DFT results

r²SCAN run on MgTi2O3 [R-3m] finished: shear modulus G = 175 GPa, E = 416 GPa
r²SCAN+rVV10 run on Cd1 Se3 Zn2 [No. 9] finished: shear modulus G = 23 GPa, E = 63 GPa
r²SCAN run on B31 Co32 Ir1 [No. 8] finished: shear modulus G = 117 GPa, E = 310 GPa
GGA-PBEsol run on Cs3Sc8Th3Se16 [R-3m] finished: shear modulus G = 27 GPa, E = 69 GPa
r²SCAN run on manganese ferrocyanide [No. 162] finished: shear modulus G = 31 GPa, E = 82 GPa
r²SCAN+U run on Ge1 O12 Sr4 Ti1 V2 [No. 123] finished: shear modulus G = 116 GPa, E = 287 GPa
r²SCAN run on Hg1 S2 W1 [No. 187] finished: shear modulus G = 20 GPa, E = 51 GPa
GGA-PBEsol run on Ca2 Li1 Si3 [No. 191] finished: shear modulus G = 40 GPa, E = 96 GPa
r²SCAN run on Ba1 Se3 Ta1 [No. 194] finished: shear modulus G = 10 GPa, E = 29 GPa
GGA-PBEsol run on As1 Sc2 Se1 [No. 166] finished: shear modulus G = 57 GPa, E = 141 GPa
r²SCAN run on Mg1 Sc1 Te2 [No. 166] finished: shear modulus G = 34 GPa, E = 85 GPa
r²SCAN run on CdScHf2N2 [P63/mmc] finished: shear modulus G = 104 GPa, E = 255 GPa